Calculated properties

NH$_{3}$ on alpha-cristobalite SiO$_{2}$(101) bearing 4.9 surface OCH$_{3}$ groups per nm² (coverage 0.61 × 10¹⁴ cm⁻², molecular state) was studied in r²SCAN+rVV10 (remark: distant slab atoms move, so it may depend on the cell's size; at best metastable, as a reacted form is lower in r2SCAN+rVV10), where its shortest hydrogen bond (N-H···O, from the adsorbate's H to the acceptor) equals 2.20 Å and its largest change in N-H bond length on adsorption equals 0.003 Å.